MACE-MPA-0 (machine-learned potential) predicts that monoclinic Fe6PdPt in C2/m, No. 12 (ordered C2/m structure) has a shear modulus (Hill average) of 42.01 GPa, a Young's modulus (Hill average) of 115.5 GPa, a highest zone-centre vibration of the computed cell of 207.7 cm⁻¹, a Poisson's ratio (Hill average) of 0.374, a longitudinal speed of sound in a polycrystal of 4.541 km/s and a transverse speed of sound in a polycrystal of 2.036 km/s.

SevenNet-0 (machine-learned potential) gives PbZn2O3 in Immm a shear modulus (Hill average) of 36.08 GPa, a Young's modulus (Hill average) of 98.67 GPa, a Poisson's ratio (Hill average) of 0.368, a longitudinal speed of sound in a polycrystal of 4.615 km/s, a transverse speed of sound in a polycrystal of 2.112 km/s and an elastic Debye temperature of 299.8 K.

PET-OMAD-S (machine-learned potential) gives orthorhombic BaGeNa2SSe3 in Cmc21, No. 36 a shear modulus (Hill average) of 14.53 GPa, a Young's modulus (Hill average) of 35.70 GPa, a highest zone-centre vibration of the computed cell of 361.2 cm⁻¹, an energy relative to the Cm order of -2.232 meV/atom, a Poisson's ratio (Hill average) of 0.229 and a longitudinal speed of sound in a polycrystal of 3.126 km/s.

rVV10 predicts that InSbS3 in P3m1 has a shear modulus (Hill average) of 13.55 GPa, a Young's modulus (Hill average) of 36.55 GPa, an elastic constant C11 of 81.36 GPa, an elastic constant C12 of 46.47 GPa and an elastic constant C13 of 21.37 GPa.

SevenNet-0 (machine-learned potential) predicts that orthorhombic AlCoFeGaHf2Ni2 in Pmm2, No. 25 has a shear modulus (Hill average) of 28.56 GPa, a Young's modulus (Hill average) of 80.88 GPa, a Poisson's ratio (Hill average) of 0.416, a longitudinal speed of sound in a polycrystal of 4.392 km/s, a transverse speed of sound in a polycrystal of 1.664 km/s and an elastic Debye temperature of 234.3 K.

r2SCAN gives cubic Cl3KNi in Pm-3m, No. 221 (lattice parameters set to KHgCl3 values) a shear modulus (Hill average) of 9.01 GPa, a Young's modulus (Hill average) of 20.72 GPa, an elastic constant C11 of 15.41 GPa, an elastic constant C12 of 7.07 GPa, an elastic constant C44 of 15.00 GPa and a largest spin moment on one atom of 1.746 μB.

PET-OMAD-S (machine-learned potential) gives tetragonal MgPb4S5 in I4, No. 79 a shear modulus (Hill average) of 24.84 GPa, a Young's modulus (Hill average) of 63.91 GPa, an elastic constant C11 of 111.5 GPa, an elastic constant C12 of 29.61 GPa, an elastic constant C13 of 14.96 GPa and an elastic constant C33 of 108.3 GPa.

SevenNet-0 (machine-learned potential) predicts that rhombohedral Mo3Ti4 in R-3m, No. 166 has a shear modulus (Hill average) of 27.29 GPa, a Young's modulus (Hill average) of 77.80 GPa, an elastic constant C11 of 221.1 GPa, an elastic constant C12 of 168.1 GPa, an elastic constant C13 of 145.7 GPa and an elastic constant C33 of 210.8 GPa.

EAM (force field) gives rhombohedral Mo2Ta2W3 in R-3m, No. 166 a shear modulus (Hill average) of 116.6 GPa, a Young's modulus (Hill average) of 303.8 GPa, an elastic constant C11 of 416.6 GPa, an elastic constant C12 of 181.5 GPa, an elastic constant C13 of 173.5 GPa and an elastic constant C33 of 419.9 GPa.

r2SCAN gives B2 CoSi (remark: doubtful: the cell is unstable against strain in DFT) a shear modulus (Hill average) of 85.92 GPa, a Young's modulus (Hill average) of 227.9 GPa, an elastic constant C11 of 310.9 GPa, an elastic constant C12 of 172.6 GPa, an elastic constant C44 of 99.30 GPa and a Poisson's ratio (Hill average) of 0.326.

PET-OMat-S (machine-learned potential) predicts that Al4AsP3S8Se8 in C2 has a shear modulus (Hill average) of 13.71 GPa, a Young's modulus (Hill average) of 32.75 GPa, a Poisson's ratio (Hill average) of 0.195, a longitudinal speed of sound in a polycrystal of 3.434 km/s, a transverse speed of sound in a polycrystal of 2.114 km/s and an elastic Debye temperature of 233.7 K.

MACE-MPA-0 (machine-learned potential) gives cubic CaLa2O4 in Fd-3m, No. 227 a shear modulus (Hill average) of 38.96 GPa, a Young's modulus (Hill average) of 101.3 GPa, an elastic constant C11 of 128.1 GPa, an elastic constant C12 of 62.89 GPa, an elastic constant C44 of 43.90 GPa and a Poisson's ratio (Hill average) of 0.300.

MACE-MPA-0 (machine-learned potential) gives Sr4Ru2CoNiSi4 in Aem2 a shear modulus (Hill average) of 23.18 GPa, a Young's modulus (Hill average) of 56.25 GPa, a highest zone-centre vibration of the computed cell of 324.2 cm⁻¹, an energy relative to the I-42m order of 3.318 meV/atom, a Poisson's ratio (Hill average) of 0.214 and a longitudinal speed of sound in a polycrystal of 3.742 km/s.

MACE-MPA-0 (machine-learned potential) predicts that orthorhombic Ag4HgZn3Zr8 in Immm, No. 71 has a shear modulus (Hill average) of 32.94 GPa, a Young's modulus (Hill average) of 88.88 GPa, a Poisson's ratio (Hill average) of 0.349, a longitudinal speed of sound in a polycrystal of 4.173 km/s, a transverse speed of sound in a polycrystal of 2.009 km/s and an elastic Debye temperature of 248.5 K.

MACE-MPA-0 (machine-learned potential) predicts that orthorhombic Ge2Mo has a shear modulus (Hill average) of 99.36 GPa, a Young's modulus (Hill average) of 246.2 GPa, a Poisson's ratio (Hill average) of 0.239, a longitudinal speed of sound in a polycrystal of 5.921 km/s, a transverse speed of sound in a polycrystal of 3.467 km/s and an elastic Debye temperature of 452.8 K.

PET-OMat-S (machine-learned potential) gives RbMgCrI6 in P312 a shear modulus (Hill average) of 5.57 GPa, a Young's modulus (Hill average) of 14.31 GPa, an elastic constant C11 of 25.66 GPa, an elastic constant C12 of 9.83 GPa, an elastic constant C13 of 6.79 GPa and an elastic constant C33 of 11.42 GPa.

MACE-MPA-0 (machine-learned potential) predicts that rhombohedral Co3Nb2Rh in R-3m, No. 166 has a shear modulus (Hill average) of 75.70 GPa, a Young's modulus (Hill average) of 204.8 GPa, an elastic constant C11 of 341.5 GPa, an elastic constant C12 of 188.9 GPa, an elastic constant C13 of 175.3 GPa and an elastic constant C33 of 324.4 GPa.

PET-OMat-S+D3(BJ) (machine-learned potential) gives orthorhombic BrClI2N4Zr4 in Aem2, No. 39 a shear modulus (Hill average) of 21.90 GPa, a Young's modulus (Hill average) of 54.69 GPa, a highest zone-centre vibration of the computed cell of 749.0 cm⁻¹, an energy relative to the Fmm2 order of -4.052 meV/atom and a Poisson's ratio (Hill average) of 0.249.

SevenNet-l3i5 (machine-learned potential) predicts that monoclinic O6Sr3W in C2/m, No. 12 has a shear modulus (Hill average) of 39.36 GPa, a Young's modulus (Hill average) of 104.7 GPa, a Poisson's ratio (Hill average) of 0.330, a longitudinal speed of sound in a polycrystal of 5.154 km/s, a transverse speed of sound in a polycrystal of 2.599 km/s and an elastic Debye temperature of 348.2 K.

PET-OMat-S (machine-learned potential) predicts that monoclinic CrIr2Mn in P2/m, No. 10 has a shear modulus (Hill average) of 142.8 GPa, a Young's modulus (Hill average) of 361.3 GPa, a Poisson's ratio (Hill average) of 0.265, a longitudinal speed of sound in a polycrystal of 5.321 km/s, a transverse speed of sound in a polycrystal of 3.008 km/s and an elastic Debye temperature of 424.4 K.

PET-OMAD-S+D3(BJ) (machine-learned potential) gives trigonal CdHfN2 in P3m1, No. 156 a shear modulus (Hill average) of 43.74 GPa, a Young's modulus (Hill average) of 121.7 GPa, an elastic constant C11 of 328.4 GPa, an elastic constant C12 of 120.2 GPa, an elastic constant C13 of 107.3 GPa and an elastic constant C33 of 356.2 GPa.

PBEsol gives Sr6CSCl6 in P4/mmm a shear modulus (Hill average) of 22.05 GPa, a Young's modulus (Hill average) of 55.56 GPa, an elastic constant C11 of 95.75 GPa, an elastic constant C12 of 12.04 GPa, an elastic constant C13 of 12.79 GPa and an elastic constant C33 of 81.09 GPa.

SevenNet-0 (machine-learned potential) gives hexagonal AsC2Hf4Se in P-6m2, No. 187 a shear modulus (Hill average) of 74.10 GPa, a Young's modulus (Hill average) of 191.9 GPa, an elastic constant C11 of 238.3 GPa, an elastic constant C12 of 100.6 GPa, an elastic constant C13 of 115.7 GPa and an elastic constant C33 of 266.9 GPa.

PET-OMAD-S (machine-learned potential) predicts that trigonal CsK5P2 in P3m1, No. 156 has a shear modulus (Hill average) of 6.61 GPa, a Young's modulus (Hill average) of 17.16 GPa, an elastic constant C11 of 23.42 GPa, an elastic constant C12 of 12.21 GPa, an elastic constant C13 of 6.56 GPa and an elastic constant C33 of 29.56 GPa.